Simulation summary

non-crystalline InGaZnO4 formed by cooling at 3 kelvin per picosecond, Zn atom (bonded to 4 O; 3.26 Å from the defect) at an O vacancy (charge 0; the missing O was bonded to 2 In, 1 Ga and 1 Zn; nearest metals Ga at 1.5 Å, Zn at 1.8 Å, In at 2.0 Å, In at 2.5 Å and Zn at 3.3 Å) by r2SCAN meta-GGA (remark: not checked against measurements; a learned potential made the glass; with the core hole its sign may differ) => initial-state Zn 1s binding energy relative to the average for zinc in the defect-free film -0.28 eV, Zn 1s BE shift (initial state only, same atom, defective minus pristine) -0.09 eV
SiO2 (amorphous, ordinary density, from bond switching), reaction Si-O + NH3 → Si-NH2 + H-O of one molecule with one Si-O bond, transition structure for scission of a representative 1.62 Å bond in a 157° Si–O–Si bridge, target Si bound to 4 O, departing O to 2 Si by r2SCAN+rVV10 (remark: the glass is a bond-switching model) => partial charge of the attacked silicon from Bader analysis 3.23 e, Bader charge on the leaving O atom -1.53 e, Bader charge of the nitrogen from the molecule -1.56 e, net Bader charge on the transferring H 0.57 e